Calculated properties

## CaLaTeSe [P4/mmm], 3 + 3 superlattice
DFT-r2SCAN results
enthalpy of formation: -2.0 eV/atom

## Ti-Zn-Cd-Mg compound Ti<sub>2</sub>ZnCdMg<sub>4</sub> [P4/mmm], superlattice period 1 + 1
TASK results
remark: not the ground state
magnetization M: 0.5 μB/atom

## Hf<sub>2</sub>Ru<sub>2</sub>SiGe [P-6m2], superlattice period 2 + 2
AM05 results
average volume per atom: 16 A^3/atom

## SrLaCuSTe<sub>2</sub> [Cmcm]
DFT-PBEsol results
average volume per atom: 27 A^3/atom